## D022 Al3Ta
DFT-LDA results
density of states within about 0.2 eV of the Fermi level: 0.162 states/eV per atom
mean Fermi velocity: 3.271 10⁵ m/s

## RbLi2PS4 (I-42m)
r²SCAN+D4 results
volume: 22 Å³ per atom